Formula & Space group & Method & Remark & ε(0) & lab value \\
\hline
orthorhombic ThSeS & Pnma, No. 62 & r2SCAN+rVV10 & - & 24.2 & - \\
hexagonal SrTh₂O₆ & P6₃/mmc, No. 194 & r2SCAN & - & 18.2 & - \\
monoclinic Pb₃C₂O₆F₂ & C2, No. 5 & r2SCAN+rVV10 & - & 24.8 & - \\
rhombohedral LiScC₂O₆ & R3̄, No. 148 & HSE06 & - & 11.6 & - \\
LiAl(CO3)2 & R-3 & HSE06 & - & 8.5 & - \\
rhombohedral Al₃AsO₆ & R3̄, No. 148 & r2SCAN+rVV10 & - & 7.8 & - \\
cubic ZrCaF₆ & Fm3̄m, No. 225 & r2SCAN & - & 5.4 & - \\
FeCl2 & C2/m & PBEsol+U & relaxed again into space group R-3m & 6.0 & - \\
monoclinic Rb₂TeSe₄ & C2/m, No. 12 & r2SCAN+rVV10 & - & 14.3 & - \\
triclinic Na₂C₂O₄ & P1̄, No. 2 & HSE06 & - & 5.0 & - \\
dolomite CaMgC₂O₆ & - & HSE06 & - & 7.4 & static permittivity = 8 (dolomite) \\
rhombohedral SnZrF₆ & R3̄, No. 148 & r2SCAN+U & - & 17.2 & - \\
rhombohedral LaScB₂O₆ & R3̄c, No. 167 & r2SCAN & - & 13.0 & - \\
Li4H(NH2)3 & P1 & HSE06 & - & 5.9 & - \\
orthorhombic LiBO₂ & Pna2₁, No. 33 & HSE06 & - & 6.8 & - \\
orthorhombic NiC₄N₃ & Fmmm, No. 69 & r2SCAN+rVV10 & - & 6.2 & - \\
Sr4Fe3ZrO12 & R-3 & PBEsol+U & - & 45.9 & - \\
triclinic H₂IBrO₂ & P1, No. 1 & r2SCAN+D4 & - & 5.2 & - \\
scheelite-type PbWO4 & I41/a & r2SCAN & - & 23.9 & static permittivity = 21.4 (ceramic, microwave frequency) \\
LaB3O6 & R3 & HSE06 & - & 13.4 & - \\
LiSrVO4 & Cc & r2SCAN+rVV10 & - & 8.0 & - \\
monoclinic BeGeF₄ & P2₁/m, No. 11 & HSE06+D3 & - & 18.0 & - \\